Computed values

Na2O6TeTi (0001) surface (R3) by r²SCAN+rVV10 => γ_surf 0.53 J m⁻²
NaAg7Ga8O16 (P1), (100) surface by r2SCAN meta-GGA => γ_surf 1.00 J m⁻²
Ge2Zr (130) surface (Cmcm) by r2SCAN meta-GGA => γ_surf 1.29 J m⁻²
Ti6ZnSn (Pm-3), (221) surface by r2SCAN meta-GGA => γ_surf 1.88 J m⁻²
La3Ru8B6 (Fmmm), (113) surface by r2SCAN meta-GGA => γ_surf 1.91 J m⁻²
PtTl (11-20) surface (P63/mmc) by RPBE => γ_surf 0.50 J m⁻²
kesterite Ag2ZnGeS4 (I-4), (121) surface by r²SCAN+rVV10 => γ_surf 0.63 J m⁻²
orthorhombic O3SnSr (101) surface (Pnma) by DFT (PBEsol) => γ_surf 1.23 J m⁻²
CdW31 (110) surface (Fm-3m) by r2SCAN meta-GGA => γ_surf 3.36 J m⁻²
CTiV2 (011) surface (Cmcm) by r2SCAN meta-GGA => γ_surf 2.78 J m⁻²
AlHf2 (101) surface (I4/mcm) by DFT (PBEsol) => γ_surf 1.96 J m⁻²
Sr2GdTaO6 (P21/c), (10-1) surface by r2SCAN meta-GGA => γ_surf 1.16 J m⁻²